DFT results

tetragonal MnAl(001)/monoclinic Ni3Sn4(001) interface by r2SCAN+rVV10 => interfacial work of separation 3.25 J/m^2, shortest interfacial contact distance 2.56 Å, work function of MnAl minus that of Ni3Sn4 -0.616 eV
Al2O3–Ta3Ca interface by r2SCAN meta-GGA (remark: a learned potential made the glass; this method failed a lab check: effective work function on HfO₂) => metal gate effective work function 3.26 eV
P42/mnm TaO2(100) on I4/mcm Mo5Si3(110) by r2SCAN+rVV10 => interfacial work of separation 2.03 J/m^2, shortest interfacial contact distance 1.93 Å, work function of TaO2 minus that of Mo5Si3 0.0305 eV
Fm-3m MgO(100) on Pna21 BiInO3(110) by r2SCAN+rVV10 with HSE06 band edges => barrier height for holes going from MgO to BiInO3 0.126 eV, barrier height for electrons going from BiInO3 to MgO 2.98 eV